Simulation summary

1. HfZrO4 in Cmmm, Sr on Hf's site: HSE06 hybrid DFT shortest Sr–O separation, defect charge +1 2.25 Å, Sr displacement from the ideal lattice site, charge state +1 0.46 Å, shortest Sr–O separation, defect charge -2 2.29 Å, Sr displacement from the ideal lattice site, charge state -2 0.01 Å